amorphous Ga2O3, Ga atom (neighbours O at 1.86, 1.88, 1.89 and 1.92 Å; nearest metal Ga at 2.99 Å; 3.99 Å from the defect) at an O vacancy with one H 3.0 Å away (charge 0; as H on metal; the missing O was bonded to 3 Ga; the metals nearest to the vacant site are Ga at 1.2 Å, Ga at 1.8 Å, Ga at 2.5 Å, Ga at 3.1 Å and Ga at 3.2 Å) by HSE06 on r²SCAN geometries (remark: not checked against measurements; a learned potential made the glass; this method's Ga and In couplings were 30 to 70% too small in two measured radicals; the isotropic part lacks core polarization; this form is never the stable one in HSE06) → isotropic ⁶⁹Ga hyperfine coupling 34.3 MHz, principal ⁶⁹Ga hyperfine value (smallest in size) 32.1 MHz, principal ⁶⁹Ga hyperfine value (middle in size) 33.0 MHz, principal ⁶⁹Ga hyperfine value (largest in size) 37.7 MHz